{"formula": "Ga₂Al₂NSb₃", "sg": "R3m, no. 160", "xc": "HSE06 hybrid DFT", "formation energy [eV per atom]": 0.02}
{"formula": "Ir2B3", "sg": "P63/mmc", "xc": "DFT-LDA", "formation energy [eV per atom]": -0.14}
{"formula": "LiCuInAlSe₄", "sg": "I4̄, no. 82", "xc": "DFT (PBEsol)", "formation energy [eV per atom]": -0.72}
{"formula": "ordered PbSi₀.₅Ge₁.₅", "sg": "P3m1, no. 156", "xc": "HSE06 hybrid DFT", "formation energy [eV per atom]": 0.29}
{"formula": "ordered ZrS₁.₅Te₀.₅", "sg": "P3m1, no. 156", "xc": "r2SCAN meta-GGA", "remark": "doubtful: it includes the strain energy of another functional's geometry", "formation energy [eV per atom]": -1.61}
{"formula": "SrMgNH", "sg": "R3m, no. 160", "xc": "HSE06 hybrid DFT", "formation energy [eV per atom]": -0.49}
{"formula": "YInGaAlAs₄", "sg": "Pm, no. 6", "xc": "DFT (PBEsol)", "formation energy [eV per atom]": -0.40}
{"formula": "ordered MoSi₀.₇₅Ge₀.₂₅", "sg": "C2/m, no. 12", "xc": "OFR2", "remark": "doubtful: it includes the strain energy of another functional's geometry", "formation energy [eV per atom]": -0.11}
{"formula": "Cu2Al7", "sg": "P-31m", "xc": "HSE06 hybrid DFT", "remark": "doubtful: it includes the strain energy of another functional's geometry", "formation energy [eV per atom]": -0.04}
{"formula": "Al₄N₂PAs", "sg": "Pmm2, no. 25", "xc": "TM", "formation energy [eV per atom]": -0.63}
{"formula": "SrNiGa₃", "sg": "I4mm, no. 107", "xc": "OFR2", "formation energy [eV per atom]": -0.46}
{"formula": "Be2Cd3SeS4", "sg": "Cm", "xc": "DFT (PBEsol)", "formation energy [eV per atom]": -0.73}
{"formula": "Mg₂Y₃In", "sg": "P3̄m1, no. 164", "xc": "MS-PBEl", "formation energy [eV per atom]": -0.32}
{"formula": "LaZn₃", "sg": "Pmmn, no. 59", "xc": "vdW-DF-C09", "remark": "doubtful: it includes the strain energy of another functional's geometry", "formation energy [eV per atom]": -0.28}
{"formula": "CaYCu₂Ga₄", "sg": "Amm2, no. 38", "xc": "r2SCAN meta-GGA", "formation energy [eV per atom]": -0.50}
{"formula": "M-fergusonite LuNbO₄", "xc": "DFT (PBEsol)", "formation energy [eV per atom]": -3.20}
{"formula": "B₃NP₂", "sg": "Imm2, no. 44", "xc": "PET-MAD-S 1.6 (machine-learned potential)", "formation energy [eV per atom]": -0.43}
{"formula": "AgRhPbS4", "sg": "Imma", "xc": "DFT (PBEsol)", "formation energy [eV per atom]": -0.33}
{"formula": "HfOsCoGa", "sg": "F4̄3m, no. 216", "xc": "RPA@r2SCAN", "formation energy [eV per atom]": -0.41}
{"formula": "CV₂", "sg": "P3̄m1, no. 164", "xc": "PET-MAD-S 1.6 (machine-learned potential)", "formation energy [eV per atom]": -0.60, "observed": "CV2 (phase not stated): formation enthalpy = -146 kJ/mol (298 K)"}
{"formula": "Mo₄CoSi", "sg": "I422, no. 97", "xc": "GAM", "formation energy [eV per atom]": -0.33}
{"formula": "CrRh2", "sg": "P63/mmc", "xc": "DFT-LDA", "formation energy [eV per atom]": -0.11}
{"formula": "Cu₂IrAg", "sg": "P4/mmm, no. 123", "xc": "r2SCAN meta-GGA", "formation energy [eV per atom]": 0.17}
{"formula": "SrLaInSn", "sg": "F4̄3m, no. 216", "xc": "r2SCAN meta-GGA", "formation energy [eV per atom]": -0.63}